thermal (non-plasma) ALD of Co onto Co(0001) with sequential Co(tmeda)Cl2 and N2O exposures, Co(tmeda)Cl2 first, doses: 10 Pa for 2 s then 100 Pa for 10 s, with 5 s purges, tmeda: tetramethylethylenediamine by a mean-field microkinetic model on RPBE//rev-vdW-DF2 (worse than guessing on published processes) (remark: this model missed its lab check; the model has no sink for the precursor's carbon, so any that stays limits growth; no growth of Co; that may be false, as this functional puts deposition too far uphill) → net Co GPC at 100 °C 0.00 atoms/nm², net Co GPC at 200 °C 0.00 atoms/nm², net Co GPC at 300 °C 0.00 atoms/nm², net Co GPC at 400 °C 0.00 atoms/nm²
thermal ALD of CoSi2 on Si-terminated CoSi2(111) from Co(EtCp)2, then SiH3Cl, doses: 10 Pa for 2 s then 100 Pa for 10 s, with 5 s purges by a mean-field microkinetic model on r²SCAN+rVV10//rev-vdW-DF2 (worse than guessing on published processes) (remark: this model missed its lab check; growth from the precursor alone may be false; the model has no sink for the precursor's carbon, so any that stays limits growth; some by-products' volatility is assumed; no growth of CoSi2; that may be false, as this functional puts deposition too far uphill) → net Co GPC at 100 °C 0.00 atoms/nm², net Si GPC at 100 °C 0.00 atoms/nm²